Simulation summary

## RaIrAl₄ [#51], compare: mixture
LDA against the same mixture results
LDA decomposition energy (compound minus competing-phase mixture): 35 meV/atom

## Zr2AlSi [Amm2]
DFT (r2SCAN) results
K_0: 129 GPa

## Cs₂CuAlCl₅F [#2]
DFT (r2SCAN) results
position of the hole polaron level relative to the valence band edge: 2.23 eV
stabilisation energy of the self-trapped hole relative to the delocalised hole: 1.25 eV

## Zr₃NiSi₃ [#63]
DFT (r2SCAN) results
net spin moment: 0.00 Bohr magnetons per atom

## Ba₂TiO₄ (barium orthotitanate) [#14], (110) face
DFT (r2SCAN) results
surface energy σ: 0.69 J/m²

## SrLa₂Sb₅Se₄S₈ [#1], (100) face
DFT (r2SCAN) results
remark: on the S side of (100), O next to La, H to S
ΔE‡_diss(H₂O*, r²SCAN): 0.80 eV
E_TS(H₂O dissociation, r²SCAN): -0.09 eV
r2SCAN energy of H₂O fragments coadsorbed on neighboring sites: -0.90 eV

## CaTaAsO₆ [#33]
DFT (r2SCAN) results
calculated band gap: 3.41 eV

## RbCdSF [#186]
G0W0 with spin-orbit coupling results
calculated band gap: 3.70 eV